DFT results

Q: What does r2SCAN+rVV10 give for a single Ni adatom on Au(100)?
A: The shortest distance to an Au atom at the transition state of the lowest-barrier hop is 2.43 angstrom, the perpendicular height at the transition state for the most favourable hop, referenced to the clean surface's highest atom is 1.80 angstrom, the Bader charge in the transition state (TS) of the easiest hop is 0.40 e and the size of the adatom's Hirshfeld spin moment at the activated state of the easiest hop is 1.23 Bohr magnetons.